DFT results

Formula, Symmetry, Case, Theory, Remark, Result
Au2BiSn, "P-6m2, hexagonal", -, DFT-r2SCAN, -, average v_F 8.517 10⁵ m/s; energy relative to the Cm phase 17.57 meV atom⁻¹
HNbSSe, "R3m, rhombohedral", -4.5% uniaxial strain along [11-20], rVV10, -, hole effective mass (harmonic mean over directions) 0.753 m_0; strain energy per atom 20.84 meV atom⁻¹; σ_uniaxial (tensile > 0) -9.469 GPa
CdSe3TeZn3, "R3m, rhombohedral", -, Stillinger-Weber (force field), -, volume per atom 25 Å3/atom
antiperovskite Cu4N, "Pm-3m, cubic", -, DFT-r2SCAN, -, volume per atom 11 Å3/atom
Pb7S6Te, R-3m, -, DFT-HSE06, -, calculated minimum direct band gap 0.879 eV
Ti2PtS6, C2/m, at 6 GPa, r2SCAN+D3(BJ), -, a-axis length 14.44 angstrom; unit-cell edge length b 3.391 angstrom; unit-cell parameter c 6.670 angstrom; density ρ 5.085 g cm⁻³; mean NN distance 2.382 angstrom; average distance from the S site to its 3 nearest neighbors 2.388 angstrom
B8CrMn, "P2/m, monoclinic", -, DFT-PBEsol, without LO-TO splitting, highest Γ-point phonon frequency 957 cm^-1
Mn5Rh3Y2, "Cmc2_1, orthorhombic", -, DFT-PBE, -, volume per atom 17 Å3/atom
AlMn3Ta2, "Cmmm, orthorhombic", -2.4% biaxial strain in the (001) plane, DFT-PBEsol, -, a-axis length 4.090 angstrom; unit-cell edge length b 12.33 angstrom; unit-cell parameter c 3.093 angstrom; density ρ 11.79 g cm⁻³; mean NN distance 2.539 angstrom; shortest Al–X distance (X in the first shell) 2.564 angstrom
F6NiTl2, "P-3m1, trigonal", -, PET-MAD-S 1.6 (machine-learned potential), -, volume per atom 15 Å3/atom
Co3FeSi2, "C2/m, monoclinic", at 5 GPa, DFT-HSE06, doubtful, volume per atom 11 Å3/atom
C30H20, "P-1, triclinic", at 2 GPa, non-SCC DFTB+LJ (tight binding), -, calculated band gap 1.8 eV